[DFT-HSE06] ordered Hf₀.₅Zr₀.₅O₂ in Pc, gallium-for-hafnium substitution, ferroelectric orthorhombic phase with alternating (001) planes of Hf and Zr, q = -2, S = 1/2, near-C1 symmetry (remark: this charge is never the stable one): total spin-up minus spin-down population of the Ga atoms = 0.49 electrons, total spin-up minus spin-down population of the Hf atoms = 0.04 electrons, total spin-up minus spin-down population of the O atoms = 0.38 electrons, total spin-up minus spin-down population of the Zr atoms = 0.09 electrons